Calculated properties

Zr2Ir (space group I4/mcm) was studied in LDA (VWN), where its density of states within about 0.2 eV of the Fermi level equals 1.104 states/eV per atom.